According to rev-vdW-DF2, the reaction Al(CH3CH(CH2)CH3)3Cl* + NiCl* → Al(CH3CH(CH2)CH3)2Cl* + Ni(CH3CH(CH2)CH3)Cl* on Al-terminated Ni2Al3(10-11) (remark: the saddle is only one stage's, and another may be higher; DFT didn't follow the whole path; the saddle is mainly another motion than the bond's breaking) has an Al-C bond length in the transition state (breaking bond) of 2.00 Å, a forming C-Ni bond distance at the TS of 3.50 Å, a transition-state imaginary-mode wavenumber with immobile slab atoms, sign dropped of 36 cm-1, a net Bader charge of the adsorbate at the transition state of -3.06 e and a change in forward activation energy on including zero-point energy of -0.02 eV.

At the rev-vdW-DF2 level, the elementary step Al(CH3)2ClI* → Al(CH3)ClI* + CH3* on the Al-terminated D0₂₃-ZrAl3(110) slab shows an Al-C bond length in the transition state (breaking bond) of 3.70 Å, a transition-state imaginary-mode wavenumber with immobile slab atoms, sign dropped of 30 cm-1, a net Bader charge of the adsorbate at the transition state of -0.78 e and a change in forward activation energy on including zero-point energy of -0.01 eV.